DFT results

[r2SCAN+rVV10] YMoN3 in Ama2 (remark: doubtful): electron effective mass m* = 0.70 mₑ